First-principles data

We ran r2SCAN on largely disordered Ca₃Nb on a-Al₂O₃, interfacial oxygen 4.5 nm⁻² (remark: a learned potential made the glass) and found that its metal work function after separation from the dielectric is 2.859 eV.

When Pt(001)/SrO(001) is calculated with r2SCAN+rVV10 (remark: this method failed a lab check: a work of adhesion's change between two substrates), the interfacial work of separation is 1.34 J m-2, the min(W_sep, 2γ_metal) is 1.34 J m-2 and the wetting angle is 118 degrees.

We ran r2SCAN with HSE06 band edges on GaTi on a-Al₂O₃ (remark: a learned potential made the glass; doubtful) and found that its hole barrier height is 4.323 eV.

When a Cr₃Ga contact on In₂AsP(001) is calculated with r2SCAN with HSE06 band edges (remark: this method failed its lab check), the electron barrier height is -0.07 eV and the hole barrier height is 0.82 eV.

When I41/amd TbPO4(100) on Fd-3m ZnAl2S4(111) is calculated with r2SCAN+rVV10, the interfacial work of separation is 1.03 J m-2, the shortest distance across the interface is 1.78 Å and the interfacial dipole is -0.05 eV.

When Fm-3m Ir(111) on a Pn-3m SiC₂N₄(111) substrate is calculated with r2SCAN+rVV10, the shortest distance across the interface is 2.16 Å.

When P6/mmm ThIr₅(10-10) on a P-1 HfZrO₄(101) [baddeleyite (-101)] substrate is calculated with r2SCAN+rVV10, the shortest distance across the interface is 2.17 Å and the interfacial dipole is -0.16 eV.

We ran r2SCAN with HSE06 band edges on a TiSb contact on β-Ga₂O₃(100) (remark: this method failed its lab check) and found that its electron barrier height is 0.05 eV and its hole barrier height is 4.14 eV.